C2H6 adsorbate on non-crystalline SiO2 with an areal density of 4.1 Si-CH3 groups per nm², molecularly adsorbed at 0.69 per nm²; rev-vdW-DF2//r²SCAN+rVV10 (remark: not checked against measurements; one small patch, and a learned potential made the glass); adsorption energy (negative if bound): -0.31 eV